Simulation summary

Formula	System	Functional	Remark	Result
gas-phase reaction BMe3(NCMe) → BMe3 + MeCN	NCMe: acetonitrile	ωB97M(2)//PBE0-D3(BJ)	this method missed its lab check	enthalpy of bond dissociation at 298 K 15.9 kJ mol⁻¹
the gas-phase reaction HfCl4(NCMe) → HfCl4 + MeCN	NCMe: acetonitrile	ωB97M(2)//PBE0-D3(BJ)	not checked against measurements	enthalpy of bond dissociation at 298 K 69.7 kJ mol⁻¹
the gas-phase reaction ScCp2(OMe) → ScCp2 + OMe	-	CCSD(T)//PBE0-D3(BJ)	not checked against measurements	enthalpy of bond dissociation at 298 K 456.5 kJ mol⁻¹
gas-phase reaction Fe(CO)4(PF3) → Fe(CO)4 + PF3	-	CCSD(T)//PBE0-D3(BJ)	a ground state's spin is unsure; a large T1 diagnostic	enthalpy of bond dissociation at 298 K 192.2 kJ mol⁻¹
gas-phase reaction SnMe3(CH2Ph) → SnMe3 + CH2Ph	-	r²SCAN-D4//PBE0-D3(BJ)	-	enthalpy of bond dissociation at 298 K 215.3 kJ mol⁻¹
gas-phase reaction Te(SiMe3)Cl → TeCl + SiMe3	-	ωB97M-V//PBE0-D3(BJ)	spin-orbit coupling is treated only roughly	enthalpy of bond dissociation at 298 K 278.3 kJ mol⁻¹; Gibbs energy change on reaction at 298 K and 1 bar 232 kJ mol⁻¹; Gibbs energy change on reaction at 500 K and 1 bar 199 kJ mol⁻¹; Gibbs energy change on reaction at 700 K and 1 bar 166 kJ mol⁻¹
gas-phase reaction ScCl3 → ScCl2 + Cl	-	ωB97M(2)//PBE0-D3(BJ)	not checked against measurements	enthalpy of bond dissociation at 298 K 494.6 kJ mol⁻¹
gas-phase reaction CHF3 → CF3 + H	-	CCSD(T)//PBE0-D3(BJ)	-	enthalpy of bond dissociation at 298 K 446.9 kJ mol⁻¹
gas-phase reaction TaEtF4 → TaF4 + Et	-	ωB97M-V//PBE0-D3(BJ)	-	enthalpy of bond dissociation at 298 K 271.6 kJ mol⁻¹; Gibbs energy change on reaction at 298 K and 1 bar 217 kJ mol⁻¹; Gibbs energy change on reaction at 500 K and 1 bar 179 kJ mol⁻¹; Gibbs energy change on reaction at 700 K and 1 bar 142 kJ mol⁻¹
gas-phase reaction PCl2(NCO) → PCl2 + NCO	-	ωB97M-V//PBE0-D3(BJ)	not checked against measurements	enthalpy of bond dissociation at 298 K 349.0 kJ mol⁻¹; Gibbs energy change on reaction at 298 K and 1 bar 302 kJ mol⁻¹; Gibbs energy change on reaction at 500 K and 1 bar 269 kJ mol⁻¹; Gibbs energy change on reaction at 700 K and 1 bar 236 kJ mol⁻¹
gas-phase reaction HfCl3(OtBu) → HfCl3 + OtBu	-	ωB97M-V//PBE0-D3(BJ)	not checked against measurements	enthalpy of bond dissociation at 298 K 523.1 kJ mol⁻¹; Gibbs energy change on reaction at 298 K and 1 bar 470 kJ mol⁻¹; Gibbs energy change on reaction at 500 K and 1 bar 432 kJ mol⁻¹; Gibbs energy change on reaction at 700 K and 1 bar 394 kJ mol⁻¹
gas-phase reaction WOCl4(CO) → WOCl4 + CO	-	r²SCAN-D4//PBE0-D3(BJ)	this method missed its lab check	enthalpy of bond dissociation at 298 K 27.6 kJ mol⁻¹
gas-phase reaction Ag(hfac)(OH2) → Ag(hfac) + H2O	hfac: hexafluoroacetylacetonato	ωB97M(2)//PBE0-D3(BJ)	not checked against measurements	enthalpy of bond dissociation at 298 K 59.7 kJ mol⁻¹
the gas-phase reaction Ti(NiPr2)4 → Ti(NiPr2)3 + NiPr2	-	ωB97M-V//PBE0-D3(BJ)	not checked against measurements	enthalpy of bond dissociation at 298 K 231.8 kJ mol⁻¹; Gibbs energy change on reaction at 298 K and 1 bar 151 kJ mol⁻¹; Gibbs energy change on reaction at 500 K and 1 bar 99 kJ mol⁻¹; Gibbs energy change on reaction at 700 K and 1 bar 48 kJ mol⁻¹
gas-phase reaction Si(iPr)(NMe2)3 → Si(NMe2)3 + iPr	-	PBE0-D3(BJ)	-	enthalpy of bond dissociation at 298 K 331.3 kJ mol⁻¹; entropy change of the reaction at 298 K and 1 bar 228 J/(mol K)
gas-phase reaction Co(SiCl3)(CO)4 → Co(SiCl3)(CO)3 + CO	-	ωB97M-V//PBE0-D3(BJ)	this method missed its lab check; a ground state's spin is unsure	enthalpy of bond dissociation at 298 K 138.3 kJ mol⁻¹; Gibbs energy change on reaction at 298 K and 1 bar 88 kJ mol⁻¹; Gibbs energy change on reaction at 500 K and 1 bar 53 kJ mol⁻¹; Gibbs energy change on reaction at 700 K and 1 bar 19 kJ mol⁻¹